First-principles data

Ni<sub>2</sub>CuZn in No. 225 | DFT-PBE | formation energy per atom: -0.11 eV/atom
WPtNi in No. 44 | DFT-PBE (remark: doubtful: it includes the strain energy of another functional's geometry) | formation energy per atom: -0.22 eV/atom
WReB in No. 69 | DFT-PBEsol (remark: doubtful: it includes the strain energy of another functional's geometry) | formation energy per atom: -0.25 eV/atom
HfSnS<sub>4</sub> in No. 12, freestanding sheet, 1-layer | vdW-DF-cx | formation energy per atom: -1.05 eV/atom
CoPdNiSi<sub>6</sub> in No. 44 | MACE-MPA-0 (machine-learned potential) | formation energy per atom: -0.34 eV/atom
LiSbSe<sub>2</sub> in No. 129, freestanding sheet, 1-layer | PBE+D3 | formation energy per atom: -0.58 eV/atom
Hf2ZrTiO8 in I-4 | DFT-PBEsol | formation energy per atom: -3.49 eV/atom
Cd<sub>5</sub>Zn<sub>2</sub>S<sub>7</sub> in No. 160 | DFT-PBEsol | formation energy per atom: -0.65 eV/atom
nickel disilicide in No. 140 | DFT-PBEsol | formation energy per atom: -0.34 eV/atom [observed: NiSi2 (Fm-3m): formation enthalpy = -94.2 kJ/mol (298 K)]
InSbSe<sub>3</sub> in No. 160 | PBEsol+D3(BJ) | formation energy per atom: -0.38 eV/atom
Cd8Te3Se5 in Cm | PW91 (remark: doubtful: it includes the strain energy of another functional's geometry) | formation energy per atom: -0.56 eV/atom
indium(II) telluride in No. 160, freestanding sheet, 1-layer | r2SCAN+rVV10 (remark: doubtful: it includes the strain energy of another functional's geometry) | formation energy per atom: -0.38 eV/atom
BiAs2SbSe3Te3, sheet | DFT-PBEsol | formation energy per atom: -0.10 eV/atom
K<sub>2</sub>NaNb<sub>3</sub>O<sub>9</sub> in No. 156 | DFT-PBE | formation energy per atom: -2.55 eV/atom
BN in P-6m2, sheet, 1 layer | revPBE (remark: doubtful: it includes the strain energy of another functional's geometry) | formation energy per atom: -1.16 eV/atom
SnPbGe<sub>2</sub>Se<sub>4</sub> in No. 6 | rVV10 | formation energy per atom: -0.37 eV/atom